Calculated properties

| compound | space group | system | theory | remark | result |
|---|---|---|---|---|---|
| MgO | - | scandium at the magnesium position neighboring titanium at the magnesium position (Sc<sub>Mg</sub>–Ti<sub>Mg</sub>), charge 0, spin 3/2, about C2v symmetry, nucleus: Ti with 6 O at 2.17 to 2.23 Å, part of the defect and with the most spin | HSE | transition-metal guests' couplings missed their lab check; much of the isotropic part may be the PAW potential's error; the orbital term is left out, and may be large | isotropic ⁴⁷Ti hyperfine coupling a 24.6 MHz |
| Si(111)-F surface with 5.2 nm⁻² of additional adsorbed F on top of one F per top Si atom | - | surface unit cell of 1.15 nm² | r²SCAN+rVV10 | a rebuilt layer, which a real surface needn't reach | mean Bader charge before the modification (lifted surface Si bonded to 1 F of the added atoms) 0.88 e |
| hafnon (HfSiO<sub>4</sub>) | - | fluorine at the oxygen position neighboring a silicon-on-hafnium antisite (F<sub>O</sub>–Si<sub>Hf</sub>), 0 charge state, S = 1/2, symmetry close to C1 | HSE | - | net spin on all the F atoms 0.04 electrons; net spin on all the Hf atoms 0.01 electrons; net spin on all the O atoms 0.31 electrons; net spin on all the Si atoms 0.64 electrons |
| Ta–N bond cleavage in TaO(OH)<sub>2</sub>-NHTaO(OH)<sub>2</sub> (a cluster model of an oxidized tantalum nitride surface) by OH⁻ in aqueous solution | - | hydrolytic pathway, 1 M etchant, 3 added explicit waters | r²SCAN-D4/SMD//B3LYP-D4 | this method missed its lab check; the metal has fewer neighbors than in many solids, so may react far more easily than its film; the metal may hold too few waters; ωB97M-V's barriers on metals are below measured ones; forms with a further bridge, which can be much lower, were left out | Gibbs energy barrier at 25 °C (largest rise from the reactants or any minimum reached first) 37.6 kJ/mol; log10 of the Eyring rate per bond in s⁻¹ (25 °C, 1 mol/L of etchant) 6.2 |
| monoclinic ZrO<sub>2</sub> | P2<sub>1</sub>/c | carbon at the oxygen position neighboring germanium at the zirconium position (C<sub>O</sub>–Ge<sub>Zr</sub>), charge -1, spin 1/2, on the O site with 4 Zr at a mean 2.21 Å, about C1 symmetry, nucleus: O with 3 Zr at 2.05 to 2.17 Å, 3.09 Å from the atom with the most spin | r²SCAN on HSE06 geometries | this charge is never the stable one | quadrupole coupling eQVzz/h of ¹⁷O -0.63 MHz; net spin on the atom (in its Voronoi cell) 0.025 electrons |
| amorphous gallium-zinc oxide (1:2 Ga:Zn) | - | O atom (bonded to 1 Ga and 3 Zn; 2.83 Å from the defect) at an O vacancy with one H 3.9 Å away (charge -1; as H on metal; the missing O was bonded to 1 Ga and 3 Zn; the metals nearest to the vacant site are Zn at 1.5 Å, Zn at 1.6 Å, Zn at 1.8 Å, Zn at 2.0 Å and Zn at 3.3 Å) | r²SCAN | not checked against measurements; a learned potential made the glass; metals trap two of the electrons, and in HSE06 such forms are almost never as stable as charge +1; without the cell's charged background, about 0.2 eV higher per unit of positive charge; with the core hole its sign may differ | initial-state O 1s binding-energy shift (relative to its element's mean in the defect-free film) 0.26 eV; initial-state O 1s binding-energy shift (relative to the same atom without the defect) 0.16 eV |
| AlN(0001) surface with spectator H adatoms away from the reaction site | - | reaction In(CH3)3(g) + NH2* → NH(In(CH3)2)* + CH4(g) (exchange with a surface group; the two bonds swap partners) at a surface Al atom, H coverage of 3/4 monolayer, adjacent Al-H group, surface supercell of 1.00 nm² | r²SCAN+rVV10 | other bonds change too; the surface rearranged as it relaxed | zero-point correction to the activation barrier (from the start of the path) -0.15 eV; zero-point correction to the transition-state energy (relative to the separated reactants) -0.08 eV; zero-point correction to the reaction energy (from the separated reactants to the separated products) 0.01 eV |
| HBr-covered rutile SnO<sub>2</sub>(110) (2.3 HBr/nm², initially bare) | - | reaction HBr(g) → HBr(surface, split or whole), surface unit cell of 1.29 nm² | RPBE//r²SCAN+rVV10 | not checked against measurements; sensitive to the slab's thickness | mean reaction energy (from zero up to this coverage) -1.62 eV; mean reaction energy (from 1.6 per nm² up to this coverage) -1.55 eV |
| the aqueous cleavage of the Si-O bond of SiH3-OH by water | - | 3 further explicit waters, in pure water, an alternative to the lowest path found, direct path with no adduct | DLPNO-CCSD(T)/CBS//B3LYP-D4 plus ωB97M-V/SMD solvation | this method missed its lab check | Gibbs energy barrier at 25 °C (largest rise from the reactants or any minimum reached first) 108.4 kJ/mol |
| hexagonal La<sub>2</sub>O<sub>3</sub> | P-3m1 | aluminum at the lanthanum position neighboring nitrogen at the oxygen position (Al<sub>La</sub>–N<sub>O</sub>), charge +2, spin 1/2, on the O site with 4 La at a mean 2.39 Å, about C1 symmetry, nucleus: La with 7 O at 2.33 to 2.82 Å and 1 N at 2.88 Å, 2.88 Å from the atom with the most spin | HSE | the isotropic part lacks core polarization | principal ¹³⁹La hyperfine value (smallest in size) -8.62 MHz; principal ¹³⁹La hyperfine value (middle in size) -19.2 MHz; principal ¹³⁹La hyperfine value (largest in size) -23.6 MHz |
| surface reaction WO<sub>2</sub>Cl<sub>2</sub>(ad) → WO<sub>2</sub>Cl(ad) + Cl(ad) on the Si termination of tetragonal WSi<sub>2</sub>(112) in the presence of preadsorbed Si (14.5 atoms per nm²) | - | 1.24 nm² surface supercell | harmonic transition-state theory on rev-vdW-DF2 | this method missed its lab check on clean surfaces' barriers; the search may have missed a lower arrangement of the layer; may be too fast, as any rise to the separated fragments isn't counted | log10 of the reaction probability per collision from the gas (300 °C) 0.0 |
| tetragonal (P4mm) PbZr<sub>0.5</sub>Ti<sub>0.5</sub>O<sub>3</sub>(001) sandwiched between short-circuited Ag(001) electrodes | - | 16 cation planes thick, ending in (Zr,Ti)O2 below and PbO above, ordered alloy, fcc Ag strained to fit the film, single domain, at the bottom electrode | PBEsol with a finer k-mesh on r²SCAN+rVV10 geometries | the same calculation in r2SCAN+rVV10 missed its lab check; sensitive to the k-mesh; an interface reacted; a band edge may be pinned at the Fermi level; includes any change in the interface's bonding | change in the electron barrier on polarization switching (pointing away from the electrode minus toward it) 1.53 eV |